Calculated properties

Compound, Space group, Case, Theory, Remark, Result
Mo2VSe6, Cm, -, rVV10, -, mean layer spacing 6.391 Å
Fe5Co, P-3m1, "(11-20) face, film thickness 5.9 Å", PBEsol, -, electronic DOS in a window of about ±0.2 eV centered on the Fermi energy 0.931 states/eV per atom; spin polarization around the Fermi energy -39.71 %; largest atomic spin magnetic moment 2.717 Bohr magnetons
barium hexafluorohafnate, Cmme, -, LDA, -, calculated Eg 7.20 eV
Hf10Ga6C, P-31m, -, PET-OMat-S (machine-learned potential), without LO-TO splitting, highest-frequency Γ mode without LO–TO splitting 494 1/cm
gadolinium titanate pyrochlore, -, "F-on-O substitution (F_O) (next to 4 Gd), site fraction 1/28", PBEsol, -, a-axis lattice constant 10.16 Å; average distance from the dopant site to its 4 nearest neighbors 2.269 Å; relative variation of the volume per atom 0.920 %
Al5PAsSb3, R3m, "neutral Al vacancy (V_Al) (next to 4 Sb), 40-atom supercell, referenced to the pure elements", SCAN, doubtful: it includes the strain energy of another functional's geometry, ΔEf 2.50 eV
Pt2Bi3Te, P-3, -, optB88-vdW, -, electronic DOS in a window of about ±0.4 eV centered on the Fermi energy 0.471 states/eV per atom
Cd2GeAs4, Pnma, "Ag-on-Cd substitution (Ag_Cd), site fraction 1/8", HSE06, -, substitutional energy 0.87 eV
CaInF6, -, "(001) slab, approximately 13 Å thick, with Br on the outermost F sites", PBEsol, -, mean nearest-neighbor separation 2.137 Å; geometric thickness (center to center of the outermost atoms) 14.04 Å; nearest-neighbor distance between a substituted site and the rest of the film 2.756 Å
hafnium(IV) oxide, Pmn21, "(010) face, film thickness 10.2 Å", LDA, -, VBM depth below vacuum 7.98 eV
Bi2FeAlO6, R-3, "neutral Bi vacancy (V_Bi), supercell of 40 atoms", HSE06, "not the ground state; doubtful: the moment doesn't fit the electron count, so bands are partly filled on this k-mesh", calculated largest eigenvalue gap in the neighborhood of the Fermi level 1.424 eV; calculated HOMO-LUMO gap 0.000 eV; M_tot per cell 17.5 Bohr magnetons; largest atomic spin magnetic moment 4.203 Bohr magnetons
cubic antiperovskite Na3TeH, -, -, r2SCAN, -, bulk modulus B0 26 GPa
Y2ZrZn3, P-3m1, -, MGGAC, -, electronic DOS in a window of about ±0.2 eV centered on the Fermi energy 0.796 states/eV per atom
MgLa2VO6, R-3, "(11-20) face, film thickness 8.3 Å", PBEsol, doubtful: the result may have an error that comes from the set-up or the analysis, largest atomic spin magnetic moment 1.001 Bohr magnetons
CsZnAs, P-6m2, "(11-20) surface, 6.3 Å film", HSE06, -, calculated Eg 1.67 eV
CsSrBr3, R3c, "(11-20) surface, 4.2 Å film", PBEsol, -, calculated Eg 3.99 eV
RhPoBr, C2/m, "sheet, 3 layers", rVV10, -, EA 4.43 eV
TiIrGe, P-6m2, -, HSE06, -, bulk modulus B0 220 GPa
Fr2PtTe2, Immm, "neutral Fr self-interstitial (Fr_i), 35-atom supercell, referenced to the pure elements", r2SCAN+rVV10, -, ΔEf 1.92 eV
Ca2LaAgF8, I4/mmm, "neutral Ca vacancy, 24-atom cell, from the pure elements", r2SCAN, -, ΔEf 10.72 eV
Au2Ag7Ga2, C2/m, -, MACE-MPA-0 (machine-learned potential), -, enthalpy of formation -0.03 eV/atom
HfSnS4, P21/m, "2D sheet, 2-layer", HSE12, -, EA 4.92 eV
HfWTi3C5, R3m, "neutral Ti antisite on the Hf site (Ti_Hf), 40-atom supercell, referenced to the pure elements", PBEsol, -, ΔEf -0.03 eV
SrPdNiGa5, Imm2, "(010) face, film thickness 7.1 Å", LDA, -, electronic DOS in a window of about ±0.2 eV centered on the Fermi energy 0.539 states/eV per atom
NbVRu2, P4/mmm, "(110) face, film thickness 4.1 Å", MS-B86bl, doubtful: it includes the strain energy of another functional's geometry, specific surface energy 2.76 J/m^2
Rb8SeSTe2, P2/m, -, WC, -, me* 0.30 m_0
LiAuP2, C2/m, "(010) face, film thickness 14.5 Å", r2SCAN+SOC, doubtful: it includes the strain energy of another functional's geometry, specific surface energy 0.84 J/m^2
Ga2PAs, P4/mmm, -, HSE06, -, electronic DOS in a window of about ±0.4 eV centered on the Fermi energy 0.391 states/eV per atom
RhCu3, I4/mmm, "(100) face, film thickness 7.3 Å", LDA, -, electronic DOS in a window of about ±0.2 eV centered on the Fermi energy 0.862 states/eV per atom
LaFeSi2, P21/m, "neutral B interstitial, 32-atom cell, from the pure elements", PBEsol, -, ΔEf 1.73 eV
RbIn4I5, I4/m, "(110) face, film thickness 7.7 Å", HSE06, -, mean nearest-neighbor separation 3.255 Å; distance between the top and bottom atomic planes of the slab 6.183 Å; minimum atomic pair distance r_min 3.192 Å
cobalt monoselenide, R-3m, "2D sheet, 1 layer thick", rVV10, -, cleavage energy 0.44 J/m^2